{"formula": "rutile GeO2", "sg": "P42/mnm", "case": "vacancy of O next to a vacancy of O, charge +1, spin 1/2, about C2h symmetry, nucleus: O with 3 Ge at 1.87 to 1.88 Å, 4.36 Å from the atom with the most spin, mean of 4 alike", "xc": "HSE06", "N_p↑ − N_p↓ in the atom's PAW sphere [electrons]": 0.003}
{"formula": "vapor-phase ligand metathesis of PtHF5 with SiH4 giving PtH2F4 and SiH3F", "xc": "ωB97X-D3(BJ)", "newly formed Pt–H bond distance in product 1 [Å]": 2.15, "first-product Mayer bond order for the newly created Pt–H bond": 0.00, "Pt Hirshfeld charge (first product) [e]": 0.69, "length of the newly formed Si–F bond in the second product [Å]": 1.61, "second-product Mayer bond order for the newly created Si–F bond": 1.06, "net charge on Si in the second product from Hirshfeld population analysis [e]": 0.43}